Calculated properties

| formula | space group | case | functional | remark | result |
|---|---|---|---|---|---|
| (001) RbMnO4 surface | #62 | t_film = 11.4 Å | r2SCAN+SOC | - | electron affinity 5.26 eV |
| CaPbGeO4 | #43 | - | DFT (r2SCAN) | - | calculated band gap Eg 3.47 eV |
| Mg2Ni3B | R-3m | neutral Ni vacancy, 24-atom cell, from the pure elements | PET-OMat-S (machine-learned potential) | - | E_f 1.69 eV |
| Co3CuAl2 | #99 | - | PBEsol+DMFT | - | maximum long-time d-shell magnetic moment in the paramagnetic phase 0.702 μB; largest instantaneous d-shell magnetic moment 1.521 μB; quasiparticle mass renormalization 2.160 |
| TaVGe | #189 | Sn replacing vanadium, substitution level 1/9 | DFT (r2SCAN) | - | electronic DOS in a window of about ±0.4 eV centered on the Fermi energy 0.502 states/eV per atom; near-EF spin polarization -11.24 %; net spin magnetisation per cell 8.153 μB; largest on-site spin moment 1.397 μB |
| Co2Ni3Al5 | C2/m | - | DFT (r2SCAN) | - | lattice constant a 12.19 Å; lattice constant b 4.005 Å; unit-cell edge length c 4.942 Å; density 6.157 g/cm^3; mean distance to the closest neighbouring atom 2.438 Å; conventional unit cell angle β 106.6 degrees |
| (11-20) CsCrTe2 surface | #166 | t_film = 4.1 Å | PBEsol+DMFT | - | calculated band gap Eg 0.00 eV |
| V4Mo4Cr | #139 | - | MACE-MPA-0 (machine-learned potential) | - | formation energy per atom -0.09 eV atom⁻¹ |
| (010) TaPt5 surface | #65 | t_film = 5.9 Å | hybrid DFT (HSE06) | - | electronic DOS in a window of about ±0.2 eV centered on the Fermi energy 0.375 states/eV per atom |
| Ge2Sb4STe7 | #6 | freestanding sheet, 2L | HSE12s+SOC | doubtful | WF 5.68 eV |
| Nb5Ni | - | (010) slab, parent-cubic {110} orientation, thickness of about 13 Å, with replacement of the outermost niobium by titanium | HISS+SOC | - | calculated band gap Eg 0.00 eV |
| Ti2CrZn | P4/mmm | (110) surface, 6.5 Å film | PET-OMat-S (machine-learned potential) | - | γ_surf 2.02 J m⁻² |
| Ni3Si | Pm-3m | - | DFT (LDA) | - | electronic DOS in a window of about ±0.4 eV centered on the Fermi energy 0.628 states/eV per atom |
| Ti3S | Cmcm | (110) surface, 9.4 Å film | DFT-PBEsol | - | electronic DOS in a window of about ±0.2 eV centered on the Fermi energy 0.863 states/eV per atom |
| ordered ZnS0.5Se0.5 | #25 | Te replacing S (site 1 of 3), substitution level 1/6 | DFT-PBEsol | - | calculated largest eigenvalue gap in the neighborhood of the Fermi level 1.401 eV; calculated electronic gap between occupied and empty levels 1.401 eV |
| Cu3Au-type Pd3Sn | - | Mg replacing Sn, substitution level 1/8 | r2SCAN+D3(BJ) | - | calculated electronic gap between occupied and empty levels 0.000 eV |